Calculations on VAu3S2Te2 (Cmm2, #35) with r²SCAN (remark: without LO-TO splitting) yield a highest zone-center phonon frequency of 389 cm⁻¹.
Calculations on FeSi-type ruthenium monosilicide (-3% biaxial strain in the (111) plane) with r²SCAN (remark: without LO-TO splitting) yield a highest zone-center phonon frequency of 480 cm⁻¹.
With r²SCAN, we obtain for V2NbMo intermetallic (P4/mmm, #123) (on the lattice of V2NbFe) (remark: without LO-TO splitting) a highest zone-center phonon frequency of 300 cm⁻¹.
Calculations on SnCa2GeTe4 (P2/m, #10) with SevenNet-l3i5 (machine-learned potential) (remark: without LO-TO splitting) yield a highest zone-center phonon frequency of 160 cm⁻¹.